Computed values

We ran r²SCAN, with a core hole on NdAuAs2 (Cmme) (element: Au) and found that its average Au 4f7/2 core-electron binding energy (CEBE) in the core-hole approach is 83.92 eV and its maximum Au 4f7/2 BE difference between sites is 0.00 eV.